DFT results

crystal  symmetry  theory  Ca root mean square displacement (1D RMSD) at 0 K [angstrom]  Mn root mean square displacement (1D RMSD) at 0 K [angstrom]  Se root mean square displacement (1D RMSD) at 0 K [angstrom]
CaMnSe₂  R-3m  DFT (r2SCAN)  0.052  0.055  0.043